Calculated properties

Compound & System & Theory & Remark & Result \\
\hline
[Ti(NO3)(OH)(H2O)4]²⁺ complex in water & pentagonal bipyramidal, singlet, ligand bound by 2 O; ligand, in any protonation state: nitrate & B3LYP-D4/C-PCM with no outer waters & - & highest harmonic wavenumber 3814 cm-1 \\
the gas-phase dissociation Ga(NHMe)3⁺ → Ga(NHMe)2⁺ + NHMe & - & ωB97M-V//ωB97X-D3(BJ) & not checked against measurements & dissociation energy at 0 K 1.92 eV \\